Simulation summary

Ca₂HfO₄ in Pbam, (010) facet by r²SCAN -> surface energy 1.32 J m-2
RbSnS₃ in P1̄ by r2SCAN+rVV10 -> calculated band gap 1.81 eV
wolframite-type MnMoO₄ by r²SCAN -> heat of formation -2.16 eV per atom [lab value: MnMoO4 (C2/m): formation enthalpy = -1192 kJ/mol (298 K)]
NbCrGe in P-62m, (11-22) surface by r²SCAN -> surface energy 2.11 J m-2
Ag3Cu3P2S8 in P1 by r²SCAN -> net magnetic moment μ 0.00 μ_B/atom
Mn₂₃FeO₃₂ in P1̄ by r2SCAN+U -> mass per unit volume 4.81 g cm⁻³, signed distance to the hull of all other phases (positive above) 3 meV per atom
YSc₂N₃ in P3̄m1 by HSE06 -> calculated min. direct gap 1.76 eV
Sr₂La₂O₅ in Cmce, (010) facet by r²SCAN -> surface energy 0.94 J m-2
V₅Cr in P3̄m1 by r²SCAN -> heat of formation 0.01 eV per atom
Fe₃Ir₁₃ in Im3̄m by r²SCAN -> mass per unit volume 19.89 g cm⁻³, signed distance to the hull of all other phases (positive above) 20 meV per atom, E_coh 6.73 eV per atom, density of states at the Fermi level 0.80 per eV per atom
BSe₂ in P2₁/c by derived from G0W0 from r2SCAN -> minimum vertical gap from one-shot GW before the excitonic correction 3.29 eV
Fe₃Pb₂ in R3̄m by r²SCAN -> mass per unit volume 10.79 g cm⁻³, signed distance to the hull of all other phases (positive above) 286 meV per atom, E_coh 3.64 eV per atom, density of states at the Fermi level 0.60 per eV per atom